Calculated properties

Task: estimate the r2SCAN+rVV10 result for the (40-3) face of C5H5N3S3 (space group C2/c, monoclinic).
Answer: E_surf 0.1 J m⁻²

Q: What does r²SCAN give for the (110) face of niobium tungsten boride (NbWB2) (space group I41md, tetragonal)?
A: The E_surf is 3.0 J m⁻².

Q: What does r²SCAN give for the (10-17) face of yttrium manganese silicide (Y2Mn3Si) (space group R-3m, rhombohedral)?
A: The E_surf is 1.3 J m⁻².

Q: What does r2SCAN+rVV10 give for the (001) surface of K2SiC23N(PF6)F6 (space group P1)?
A: The E_surf is 0.2 J m⁻².

Task: estimate the r²SCAN result for the (100) face of intermetallic Ti2VMn (space group Fm-3m, cubic).
Answer: E_surf 1.9 J m⁻²

Task: estimate the r²SCAN result for the (100) face of CdN2Si (space group Pna21, orthorhombic).
Answer: E_surf 1.7 J m⁻²

Task: estimate the r²SCAN result for the (110) face of cadmium polonide (space group P42/mnm, tetragonal).
Answer: E_surf 0.2 J m⁻²

Task: estimate the r²SCAN result for the (331) face of barium gold arsenide (Ba2AuAs) (space group Fm-3m, cubic).
Answer: E_surf 0.5 J m⁻²

Task: estimate the r²SCAN result for the (130) face of intermetallic Nb15Al3Sn2 (space group P42/m, tetragonal).
Answer: E_surf 2.2 J m⁻²

Task: estimate the r²SCAN result for the (312) face of cobalt nickel aluminum silicide (Co3NiAlSi3) (space group P1, triclinic) (NM calculation).
Answer: E_surf 2.3 J m⁻²

Task: estimate the r2SCAN+rVV10 result for the (001) face of barium titanium telluride (BaTi2Te4) (space group P2/m, monoclinic) (remark: perhaps lowered by a distortion).
Answer: E_surf 0.5 J m⁻²

Task: estimate the r²SCAN result for the (213) face of manganese beryllium boride (Mn5BeB2) (space group I4/mcm, tetragonal).
Answer: E_surf 2.4 J m⁻²